First-principles data

crystal & space group & system & experiment & functional & remark & result \\
\hline
SrCa7Ni4 & P1 & +4.5% biaxial strain in the (100) plane, other dimensions held & - & MACE-MPA-0 (machine-learned potential) & - & E(ε) − E(0) 18.48 meV/atom; average in-plane stress (σ$_{xx}$ + σ$_{yy}$)/2 (tensile > 0) 1.936 GPa \\
BiHRbY & R3m, #160 & cell parameters taken from RbInBiH & - & DFT-r2SCAN & - & Voigt–Reuss–Hill shear modulus 7.59 GPa; E$_{VRH}$ 20.91 GPa; elastic stiffness constant C$_{11}$ 35.66 GPa; elastic stiffness constant C$_{12}$ 27.02 GPa; elastic stiffness constant C$_{13}$ 22.20 GPa \\
Na2SeS & P63mc & -0.8% biaxial strain in the (10-10) plane & - & DFT-r2SCAN & - & effective mass of electrons 0.43 m_e \\
Cu$_{3}$FePd$_{3}$Pt & Pmm2, #25 & - & - & PBEsol+DMFT & - & calculated E$_{g}$ 0.00 eV \\
rock-salt MgO & - & - & density 3.57 g/cm³ (periclase, ceramic, 298 K), a = 4.213 Å (bulk) & rVV10 & - & mass per unit volume 3.482 g cm⁻³; average distance from each atom to its closest neighbor 2.126 Å; cell length a 4.252 Å; average nearest-neighbor distance at the 4-coordinate Mg site 2.126 Å \\
Cl$_{3}$CrFTl$_{2}$ & Immm, #71 & - & - & r2SCAN+rVV10 & - & net spin moment 0.57 μB/atom \\
OZn & P3m1, #156 & - & OZn (wurtzite, P63mc): electron mass 0.28 m_e (isotropic) & DFT-r2SCAN & - & effective mass of electrons 0.18 m_e \\
InLaS$_{2}$ & R$\bar{3}$m, #166 & at p = 1 GPa & - & DFT-PBEsol & - & V/N 27.0 Å³/atom \\
Ag$_{3}$Mo$_{5}$ & C2/m, #12 & - & - & EAM (force field) & - & V/N 16.7 Å³/atom \\
TiCoIrAl & P4222 & - & - & DFT-PBEsol & - & V/N 13.2 Å³/atom \\
BaO$_{3}$Pd & P6$_{3}$/mmc, #194 & - & - & DFT-PBEsol & - & formation enthalpy -1.54 eV atom⁻¹ \\
Co4NiAl3 & P4mm & +3.38% shear strain between [001] and [100] & - & DFT-r2SCAN & - & N(E) within ~0.2 eV of E$_{F}$ 0.466 states/eV per atom; spin polarization around the Fermi energy -25.93 %; highest spin moment of any atom 2.037 μ_B \\
Se$_{5}$Te$_{3}$VW$_{3}$ & P3m1, #156 & - & - & TM & doubtful: it includes the strain energy of another functional's geometry & formation enthalpy -0.26 eV atom⁻¹ \\
BaIrPb & P4/nmm, #129 & - & - & DFT-r2SCAN & - & cell length a 4.669 Å; length of lattice vector c 8.155 Å; mass per unit volume 10.03 g cm⁻³; average distance from each atom to its closest neighbor 2.986 Å; shortest Pb–neighbor distance in the first coordination shell 2.778 Å; distance from Pb to its farthest first-shell neighbor 2.778 Å \\
Rh10HfGe5 & Pm & - & - & DFT-HSE06 & - & calculated E$_{g}$ 0.00 eV \\
Al$_{3}$BP$_{4}$ & Amm2, #38 & - & - & SCAN+rVV10 & - & V/N 18.1 Å³/atom \\
BiO$_{6}$OsSr$_{2}$ & R$\bar{3}$, #148 & cell parameters taken from Ba$_{2}$OsBiO$_{6}$ & - & TASK & - & net spin moment 0.30 μB/atom \\
Ti2CoAl5 & P4/mmm & - & - & PET-OMat-S (machine-learned potential) & - & lowest optical phonon frequency at Γ (imaginary shown as negative) 141.0 cm⁻¹ \\
Ca$_{2}$CrO$_{4}$ & I4/mmm, #139 & - & - & TASK & - & net spin moment 0.29 μB/atom \\
FLiPbSe & P4/nmm, #129 & - & - & r2SCAN-L & - & formation enthalpy -1.60 eV atom⁻¹ \\
Ti4Co & Ibam & - & - & MACE-MPA-0 (machine-learned potential) & - & bulk modulus B$_{0}$ 109 GPa \\
Ru$_{3}$V & P6$_{3}$/mmc, #194 & shear strain of +5.4% between the [0001] and [11$\bar{2}$0] directions & - & DFT-r2SCAN & - & average distance from each atom to its closest neighbor 2.545 Å; shortest Ru–neighbor distance in the first coordination shell 2.533 Å; distance from Ru to its farthest first-shell neighbor 2.760 Å \\
palladosilicide (Pd$_{2}$Si) & - & - & - & HISS & - & N(E) within ~0.2 eV of E$_{F}$ 0.153 states/eV per atom \\
Hf$_{2}$PtS$_{2}$Se$_{4}$ & Cm, #8 & - & - & r2SCAN+D3(BJ) & - & effective mass of electrons 1.48 m_e \\
Si$_{3}$Ti$_{2}$Zr$_{3}$ & Cmcm, #63 & ε$_{biax}$ = +1% in the (100) plane, all other strains zero & - & DFT-r2SCAN & - & N(E) within ~0.4 eV of E$_{F}$ 0.813 states/eV per atom \\
Cd$_{2}$Te$_{7}$Zn$_{5}$ & R3m, #160 & - & - & PET-OMAD-S (machine-learned potential) & - & formation enthalpy -0.38 eV atom⁻¹ \\
AsC$_{2}$InTa$_{4}$ & P$\bar{6}$m2, #187 & - & - & PET-OMat-S (machine-learned potential) & - & elastic stiffness constant C$_{44}$ 130.3 GPa; ν$_{VRH}$ 0.247; polycrystalline longitudinal elastic wave velocity v$_{l}$ 5.045 km/s; v$_{t}$ (polycrystal) 2.924 km/s; θ$_{D}$ from elastic constants 390.3 K \\
CrPt4 & P-1 & -2.4% biaxial strain in the (100) plane & - & PBEsol+DMFT & - & largest paramagnetic-state d-shell local moment at long times 2.458 μ_B; highest instantaneous on-site magnetic moment of the d electrons 3.056 μ_B \\
CNb$_{3}$Sn & Cmcm, #63 & - & - & PET-MAD-S 1.6 (machine-learned potential) & - & formation enthalpy -0.46 eV atom⁻¹ \\
Ir5CuAl4 & P4/mmm & -1% biaxial strain in the (001) plane & - & DFT-PBEsol & - & N(E) within ~0.2 eV of E$_{F}$ 0.291 states/eV per atom; E(ε) − E(0) 3.522 meV/atom; average in-plane stress (σ$_{xx}$ + σ$_{yy}$)/2 (tensile > 0) -4.119 GPa \\
AsCa$_{4}$ClS$_{2}$ & I4/mmm, #139 & - & - & DFT-HSE06 & - & elastic stiffness constant C$_{33}$ 89.13 GPa; elastic stiffness constant C$_{44}$ 28.75 GPa; ν$_{VRH}$ 0.217; polycrystalline longitudinal elastic wave velocity v$_{l}$ 5.806 km/s; v$_{t}$ (polycrystal) 3.490 km/s; θ$_{D}$ from elastic constants 395.6 K \\
Al$_{2}$Rh & Fm$\bar{3}$m, #225 & - & - & rSCAN & - & N(E) within ~0.2 eV of E$_{F}$ 0.457 states/eV per atom; mean carrier speed at the Fermi energy 8.386 10⁵ m/s \\